DFT results

Within PBEsol on rescaled r2SCAN geometries, a freestanding NW (wire axis ∥ [111], D = 0.86 nm) of Mo in Im-3m, #229 (10 atoms per unit cell) (remark: not checked against measurements) is found to have an energy ΔE above the bulk crystalline phase (T = 0 K) of 1.545 eV atom⁻¹ and an energy relative to bulk, normalised to the nominal surface area (T = 0 K) of 3.43 J m⁻². Within DFT-r2SCAN, a freestanding NW (wire axis ∥ [110], D = 0.46 nm) of PtAl in P213, #198 (wire stoichiometry Al4Pt4, 8 atoms in the 1D unit cell) (remark: not checked against measurements; partly reconstructed from the ideal cut) is found to have an energy ΔE above the bulk crystalline phase (T = 0 K) of 1.588 eV atom⁻¹ and an energy relative to bulk, normalised to the nominal surface area (T = 0 K) of 2.03 J m⁻².